Calculated properties

* GeZrO4 [P-4m2]: PBE+U (remark: doubtful) hole mass (harmonic mean over directions) 1.628 m_e